{"compound": "NiGe", "space_group": "C2/m", "system": "+1.5% biaxial strain in the (001) plane, other dimensions held", "method": "DFT (PBEsol)", "electronic density of states near the Fermi level (within about 0.2 eV) [states/eV per atom]": 0.414, "strain energy Es [meV/atom]": 6.256, "mean in-plane normal stress in the tension-positive convention [GPa]": 4.877}
{"compound": "PtAlIn", "space_group": "P4/nmm", "system": "+2.25% uniaxial strain along [100]", "method": "DFT-LDA", "electronic density of states near the Fermi level (within about 0.2 eV) [states/eV per atom]": 0.391}
{"compound": "Co3Ni", "space_group": "P63/mmc", "system": "at 8 GPa", "method": "DFT (PBEsol)", "electronic density of states near the Fermi level (within about 0.2 eV) [states/eV per atom]": 0.661, "electron spin polarization in an energy window around EF [%]": -51.98, "largest local spin magnetic moment μ_spin [μ_B]": 1.593}
{"compound": "B2 FeCo", "method": "DFT (PBEsol)", "electronic density of states near the Fermi level (within about 0.2 eV) [states/eV per atom]": 0.826, "⟨vF⟩ [10⁵ m/s]": 3.617, "electron spin polarization in an energy window around EF [%]": -62.22, "largest local spin magnetic moment μ_spin [μ_B]": 2.714, "MAE (positive for easy axis) [meV/atom]": 0.000, "magnetocrystalline anisotropy energy per unit volume (positive values favor an easy axis) [MJ/m³]": 0.000, "measured": "ordered moment 2.9 μB (for Fe, ordered alloy, neutron diffraction and magnetometer); Fe0.5Co0.5 (alloy): magnetic anisotropy constant -0.0068 MJ/m³ (293 K, K1; composition in %)"}
{"compound": "Al3RhHg2", "space_group": "R-3m, No. 166", "system": "external pressure of 10 GPa", "method": "r2SCAN+SOC", "electronic density of states near the Fermi level (within about 0.2 eV) [states/eV per atom]": 0.248}
{"compound": "Ta4Au3Co", "space_group": "P-3m1, No. 164", "method": "r2SCAN meta-GGA", "electronic density of states near the Fermi level (within about 0.2 eV) [states/eV per atom]": 0.619}
{"compound": "Cu3Au", "space_group": "Pmm2, No. 25", "method": "DFT (PBEsol)", "electronic density of states near the Fermi level (within about 0.2 eV) [states/eV per atom]": 0.333, "Voigt–Reuss–Hill shear modulus [GPa]": 45.50, "Young's modulus E in the Hill approximation [GPa]": 125.1, "isotropic Poisson ratio (VRH)": 0.374, "longitudinal sound velocity vl (polycrystalline) [km s⁻¹]": 4.271, "polycrystalline transverse sound velocity [km s⁻¹]": 1.915, "measured": "Cu3Au (fcc, Fm-3m): Young's modulus 114.74 GPa (polycrystal)"}
{"compound": "PdLaAs", "space_group": "P-6m2, No. 187", "method": "GW (G₀W₀@PBEsol)", "electronic density of states near the Fermi level (within about 0.2 eV) [states/eV per atom]": 0.301, "⟨vF⟩ [10⁵ m/s]": 4.148}
{"compound": "NiPtFe3Mn", "space_group": "Pmm2, No. 25", "system": "external pressure of 5 GPa", "method": "HSE12", "electronic density of states near the Fermi level (within about 0.2 eV) [states/eV per atom]": 0.213, "electron spin polarization in an energy window around EF [%]": -16.60, "largest local spin magnetic moment μ_spin [μ_B]": 3.741}
{"compound": "Ru3As", "space_group": "Pm-3n, No. 223", "method": "HISS", "electronic density of states near the Fermi level (within about 0.2 eV) [states/eV per atom]": 0.827}
{"compound": "Ag2BaAs2", "space_group": "I4/mmm, No. 139", "system": "+1.6% [001] uniaxial strain, lateral dimensions fixed", "method": "r2SCAN meta-GGA", "electronic density of states near the Fermi level (within about 0.2 eV) [states/eV per atom]": 0.353, "strain energy Es [meV/atom]": 1.566, "uniaxial stress (+ tensile, − compressive) [GPa]": 1.383}
{"compound": "Zn4N", "space_group": "Pm-3m", "method": "vdW-DF2", "electronic density of states near the Fermi level (within about 0.2 eV) [states/eV per atom]": 0.507, "second-order elastic constant C11 [GPa]": 29.54, "second-order elastic constant C12 [GPa]": 52.08, "second-order elastic constant C44 [GPa]": 10.08}